First-principles data

PBEsol run on (101) surface of α-cristobalite SiO2 with 4.9 Q³ silanols/nm², band of the symmetric B-O stretch of OH bonded to B (mixed with the Si-O stretch of O bonded to B and Si; motion of the slab's own bonds; one mode per cell) at the reacting site before the step B-O-H* + Hf(NMe2)4 → B-O-Hf(NMe2)3* + HNMe2 (earlier: BCl3 binds at O-H and loses Cl as HCl, then H2O replaces the grafted group's Cl with OH, releasing HCl (twice)), cell area 1.6 nm² (remark: not checked against measurements; less sure, as it couples to atoms that were held) finished: infrared intensity (per cell, field normal to the surface) = 22 km/mol
r²SCAN run on 2H-MoS2, nearest-neighbor V_Mo–H_i pair, 2H polytype, experimental lattice constants, charge state -3 finished: Bader charge of S (one atom 0.5 Å from the defect's centre) = -0.23 e, Bader charge of Mo (mean over 2 atoms 2.5 Å from the defect's centre) = 1.26 e, Bader charge of S (one atom 2.7 Å from the defect's centre) = -0.60 e, Bader charge of S (mean over 2 atoms 2.8 Å from the defect's centre) = -0.61 e, Bader charge of S (mean over 2 atoms 3.6 Å from the defect's centre) = -0.67 e, Bader charge of Mo (mean over 2 atoms 3.7 Å from the defect's centre) = 1.28 e